monoclinic ZrIn₂Te₃ (space group C2/m, monoclinic), (010) slab, 19.2 Å slab by PET-OMat-S (machine-learned potential) → surface formation energy 0.42 J m⁻²
rhombohedral La₄N₂O (space group R-3m, rhombohedral), (11-20) slab, 9.1 Å slab by vdW-DF3-opt2 → average DOS within approximately ±0.2 eV of the Fermi level 0.597 states/eV per atom
zircon scandium orthovanadate, Se_V, 1 in every 6 substituted by WC (remark: doubtful: the k-mesh, or the interpolation on it, may be too coarse) → net μ_spin per cell 0.111 μ_B, largest on-site spin moment 0.016 μ_B
monoclinic Ni₅Pd₂Pt₂ (space group C2/m, monoclinic), (100) slab, 10.4 Å slab by HSE06 hybrid DFT (remark: doubtful: it includes the strain energy of another functional's geometry) → surface formation energy 1.77 J m⁻²
V15Ru (space group Pm-3m) by MS-B86bl → average DOS within approximately ±0.4 eV of the Fermi level 1.463 states/eV per atom
orthorhombic TaLa₂N₃O (space group Immm, orthorhombic), neutral v_N (next to 2 Ta), supercell size: 35 atoms, reference: pure elements by optPBE-vdW (remark: doubtful: it includes the strain energy of another functional's geometry) → formation energy 2.45 eV
MgZnBi (space group C2/m) by rVV10 (remark: without LO-TO splitting) → top zone-centre optical mode 210 1/cm
Sn4PtS10 (space group C2/m), sheet, 1 layer by r2SCAN+D3(BJ) → average nearest-neighbor distance ⟨dNN⟩ 2.504 Å, thickness t measured between outermost atomic centres 2.989 Å, lattice parameter a 3.633 Å, cell parameter along the b axis 31.35 Å